Computed values

Ti2AlN (P63/mmc, no. 194), Ca diffusion via vacancies, occupying the Al lattice site, associated with a missing Al atom
functional: r2SCAN
magnetic moment of Ca at the transition state: 0 μB
relaxation volume ΔV_rel at the transition state: 13.2 Å3
minimum Ca-Ti distance at the transition state: 2.76 Å
minimum Ca-Al distance at the transition state: 3.01 Å